DFT results

Mg4Pd3Au [R-3m, no. 166], (11-20)-oriented surface, slab thickness = 6.7 Å by DFT-r2SCAN → WF 4.11 eV
V [Im-3m], Gd substituting for V, 1 in 32 by DFT-PBEsol → lattice parameter a 2.982 Å, average distance from the dopant site to its 8 nearest neighbors 2.703 Å, per-atom volume change ΔV/V_0 2.372 %
Ca4Sn3GeN8 [R-3m, no. 166], neutral N monovacancy (next to 3 Ca and 3 Sn), 32-site supercell by DFT-r2SCAN → mean outward displacement of first-shell atoms from the defect site 0.002 Å, displacement d_max of the most displaced host atom 0.050 Å
2H-tin disulfide [P-3m1, no. 164] by r2SCAN+D3(BJ) → computed largest energy gap near the Fermi level 1.757 eV, computed HOMO-LUMO gap 1.757 eV [observed: band gap = 2.1 eV (berndtite)]
Ni2HfGe2 [P4/nmm, no. 129], (100)-oriented surface, slab thickness = 7.5 Å by r2SCAN+rVV10 → density of states N(E) averaged over approximately E_F ± 0.2 eV 0.577 states/eV per atom
TaMo [P4/nmm, no. 129], neutral interstitial O, supercell size: 32 atoms, chemical potential limit: Ta-rich by mBEEF (remark: doubtful: it includes the strain energy of another functional's geometry) → formation energy -1.82 eV
Sn2SSe [Pmc21, no. 26], freestanding sheet, 1-layer by DFT (LDA) (remark: doubtful: it includes the strain energy of another functional's geometry) → enthalpy of formation -0.34 eV atom⁻¹
IrAg2Zn8 [Immm, no. 71], (001)-oriented surface, slab thickness = 17.0 Å by DFT-r2SCAN → WF 4.04 eV
Ta3V2C5 [I4/mmm] by PET-OMAD-S (machine-learned potential) → bulk modulus 295 GPa
ScAuAg [P4/mmm, no. 123], (110)-oriented surface, slab thickness = 5.0 Å by DFT-PBEsol → density of states N(E) averaged over approximately E_F ± 0.2 eV 0.924 states/eV per atom
A15 Nb3Si [Pm-3n], V substituting for Nb, 1 in 24 by r2SCAN-L → density of states N(E) averaged over approximately E_F ± 0.4 eV 1.089 states/eV per atom
SrPtF6 [R-3m] by DFT-PBEsol → computed E_gap 2.54 eV
TiMn2Pt [P4/mmm] by DFT-r2SCAN → lattice parameter a 3.860 Å, cell length c 3.962 Å
D022 vanadium trialuminide [I4/mmm, no. 139] by DFT (LDA) → density of states N(E) averaged over approximately E_F ± 0.4 eV 0.279 states/eV per atom
V3C2 [R-3c, no. 167], (0001)-oriented surface, slab thickness = 4.6 Å by DFT-PBEsol → WF 5.34 eV
HgZnS2 [Pm, no. 6], neutral S monovacancy (site 4 of 6), 24-site supercell by DFT-HSE06 → computed largest energy gap near the Fermi level 1.962 eV, computed HOMO-LUMO gap 1.962 eV